DFT results

1. AlN, Hᵢ-Ca_Al complex, charge +1, spin 1/2, about C1 symmetry, nucleus: Al with 4 N at 1.85 to 1.91 Å, 1.91 Å from the atom with the most spin: DD-PBE0 on HSE06 geometries ²⁷Al nuclear quadrupole coupling constant (NQCC) 6.47 MHz, spin density integrated over the atom's Voronoi cell -0.004 electrons